Calculations on Y3Mn2Ga9 in Immm with r2SCAN yield a net magnetic moment μ of 0.00 μB per atom. With r2SCAN+rVV10, we obtain for Ba3AgUS6 in R-3c a net magnetic moment μ of 0.00 μB per atom. With r2SCAN, we obtain for Mg1 Sn4 V1 in I4/mcm a net magnetic moment μ of 0.45 μB per atom. With r2SCAN+U, we obtain for Cu1 Eu2 H4 O12 S2 in P2_1/c a net magnetic moment μ of 0.62 μB per atom. With r2SCAN, we obtain for Hf2 Pt1 V3 in R-3m a net magnetic moment μ of 0.00 μB per atom. Calculations on Rb2KCeCl6 in P21/c with r2SCAN+U yield a net magnetic moment μ of 0.10 μB per atom. Calculations on Ba5 Sr1 in Cmmm with r2SCAN yield a net magnetic moment μ of 0.00 μB per atom. Calculations on LaCo2Cu in R3m with r2SCAN yield a net magnetic moment μ of 0.00 μB per atom.